| formula | symmetry | case | functional | remark | result |
|---|---|---|---|---|---|
| perovskite AlCTi3 | - | - | MS2 | doubtful: it includes the strain energy of another functional's geometry | heat of formation -0.61 eV atom⁻¹ |
| BFeN2 | #187 | - | DFT-r2SCAN | doubtful: it includes the strain energy of another functional's geometry | heat of formation 0.16 eV atom⁻¹ |
| HfN4TiZr2 | #25 | +1% (001) biaxial strain | PET-MAD-S 1.6 (machine-learned potential) | - | cell volume per atom 11.5 Å³/atom |
| Tl | Fm-3m | - | WC | - | density of states within about 0.2 eV of the Fermi energy 0.568 states/eV per atom; directionally averaged bare plasma frequency 9.184 eV; ⟨ρλ⟩ (orientational average) 7.880 10⁻¹⁶ Ω m² |